First-principles data

## initially bare Ge(100), with buckled dimers (p(2×2)), after adsorbing 9.4 H per nm², 1.28 nm² cell
r2SCAN+rVV10 results
remark: a rebuilt layer, which a real surface needn't reach; from a provisional projection
mean ICOHP of the intact Ge–Ge back bonds before modification, for surface Ge bonded to 1 H of the added atoms: -4.86 eV
final-state average ICOHP of the unbroken back bonds to Ge of surface Ge atoms having 1 added H neighbors: -5.08 eV

## CH4 adsorbate on an ε-TaN(10-11) slab with N termination
rev-vdW-DF2 results
shortest C–Ta bond length between adsorbate and surface: 2.68 Å
shortest H–Ta bond length between adsorbate and surface: 2.24 Å
largest C-H bond length inside the adsorbate: 1.12 Å

## the aqueous oxidation of the Ge-H bond of GeH(SiH3)(OH)-H (a cluster model of SiGe) by HO2⁻, 3 further explicit waters, etchant at 1 mol/L, multistep oxidation
PBE0-D3(BJ)/SMD//B3LYP-D4 results
remark: this method missed its lab check; ωB97M-V's barriers for Ge and SiGe are far above those from measured etch rates
Gibbs energy of activation at 25 °C taken as the largest increase from the reactants or any preceding minimum: 100.1 kJ/mol
log10 of the Eyring rate constant per bond (s⁻¹) at 25 °C and 1 M etchant: -4.7

## aqueous cleavage of the Si-O bond of Si(OH)2-O in the ring Si(OH)2O(SiH2O)4 (a cluster model of SiO2) by water, +3 explicit H2O, pure H2O, associative, not the lowest path found
ωB97M-V/C-PCM//B3LYP-D4 results
remark: this method missed its lab check
Gibbs energy of activation at 25 °C taken as the largest increase from the reactants or any preceding minimum: 90.7 kJ/mol